Calculated properties

At the r²SCAN level, CdIn4P4Se [R3m] shows an e-ph coupling parameter for 0.05 doped holes per atom using the r²SCAN functional of 0.199, an Allen–Dynes log-average phonon frequency (0.05 holes/atom, r2SCAN) of 13.9 meV, an anisotropic Tc at a doping of 0.05 holes per atom (r2SCAN) of 0.0 K and a superconducting Tc at 0.05 holes/atom (r2SCAN) of 0.0 K.

According to r²SCAN, Bi2GeSe4 [R3m] has an e-ph coupling parameter for 0.05 doped holes per atom using the r²SCAN functional of 0.55, an Allen–Dynes log-average phonon frequency (0.05 holes/atom, r2SCAN) of 8.6 meV, an anisotropic Tc at a doping of 0.05 holes per atom (r2SCAN) of 1.6 K and a superconducting Tc at 0.05 holes/atom (r2SCAN) of 1.5 K.

According to r²SCAN, SnTe [Pnma] has an e-ph coupling parameter for 0.05 doped holes per atom using the r²SCAN functional of 0.438, an Allen–Dynes log-average phonon frequency (0.05 holes/atom, r2SCAN) of 5.7 meV, an anisotropic Tc at a doping of 0.05 holes per atom (r2SCAN) of 0.3 K and a superconducting Tc at 0.05 holes/atom (r2SCAN) of 0.4 K. When SnTe (Fm-3m) is measured, the superconducting temperature is 0.21 K (2e+21 carriers per cm³).

According to r²SCAN, CuGa3P2Se2 [P-4m2] has an e-ph coupling parameter for 0.05 doped holes per atom using the r²SCAN functional of 0.147, an Allen–Dynes log-average phonon frequency (0.05 holes/atom, r2SCAN) of 14.0 meV, an anisotropic Tc at a doping of 0.05 holes per atom (r2SCAN) of 0.0 K and a superconducting Tc at 0.05 holes/atom (r2SCAN) of 0.0 K.

According to r²SCAN, Ca3Ac2Ge4 [P2_1/c] has an e-ph coupling parameter for 0.05 doped holes per atom using the r²SCAN functional of 0.366, an Allen–Dynes log-average phonon frequency (0.05 holes/atom, r2SCAN) of 13.0 meV, an anisotropic Tc at a doping of 0.05 holes per atom (r2SCAN) of 0.3 K and a superconducting Tc at 0.05 holes/atom (r2SCAN) of 0.3 K.

At the r²SCAN level, Zn4TeSe3 [P-43m] shows an e-ph coupling parameter for 0.05 doped holes per atom using the r²SCAN functional of 0.17, an Allen–Dynes log-average phonon frequency (0.05 holes/atom, r2SCAN) of 11.2 meV, an anisotropic Tc at a doping of 0.05 holes per atom (r2SCAN) of 0.0 K and a superconducting Tc at 0.05 holes/atom (r2SCAN) of 0.0 K.

According to r²SCAN, chalcopyrite MgSiAs2 [I-42d] has an e-ph coupling parameter for 0.05 doped holes per atom using the r²SCAN functional of 0.54, an Allen–Dynes log-average phonon frequency (0.05 holes/atom, r2SCAN) of 18.2 meV, an anisotropic Tc at a doping of 0.05 holes per atom (r2SCAN) of 3.1 K and a superconducting Tc at 0.05 holes/atom (r2SCAN) of 2.9 K.

At the r²SCAN level, Cu3PS4 [Pmn21] shows an e-ph coupling parameter for 0.05 doped holes per atom using the r²SCAN functional of 0.162, an Allen–Dynes log-average phonon frequency (0.05 holes/atom, r2SCAN) of 20.1 meV, an anisotropic Tc at a doping of 0.05 holes per atom (r2SCAN) of 0.0 K and a superconducting Tc at 0.05 holes/atom (r2SCAN) of 0.0 K.

At the r²SCAN level, ScInTe3 [Cmc2_1] shows an e-ph coupling parameter for 0.05 doped holes per atom using the r²SCAN functional of 0.207, an Allen–Dynes log-average phonon frequency (0.05 holes/atom, r2SCAN) of 7.2 meV, an anisotropic Tc at a doping of 0.05 holes per atom (r2SCAN) of 0.0 K and a superconducting Tc at 0.05 holes/atom (r2SCAN) of 0.0 K.

According to r²SCAN, Ag2HgSnTeS3 [Cm] has an e-ph coupling parameter for 0.05 doped holes per atom using the r²SCAN functional of 0.201, an Allen–Dynes log-average phonon frequency (0.05 holes/atom, r2SCAN) of 8.8 meV, an anisotropic Tc at a doping of 0.05 holes per atom (r2SCAN) of 0.0 K and a superconducting Tc at 0.05 holes/atom (r2SCAN) of 0.0 K.

According to r²SCAN, CsNdZnTe3 [Cmcm] has an e-ph coupling parameter for 0.05 doped holes per atom using the r²SCAN functional of 0.201, an Allen–Dynes log-average phonon frequency (0.05 holes/atom, r2SCAN) of 6.3 meV, an anisotropic Tc at a doping of 0.05 holes per atom (r2SCAN) of 0.0 K and a superconducting Tc at 0.05 holes/atom (r2SCAN) of 0.0 K.